First-principles data

Crystal & Symmetry & System & Functional & Elastic strain energy [meV per atom] & Average in-plane normal stress (+ tensile, − compressive) [GPa] \\
\hline
rhombohedral InAlN₂ & R3̄m & -0.8% biaxial strain in the (11-20) plane & r2SCAN meta-GGA & 2.250 & -4.089 \\